{"formula": "AgZnHgGaS2Se2", "sg": "Cm, no. 8", "xc": "DFT (r2SCAN)", "θD^el [K]": 208.2}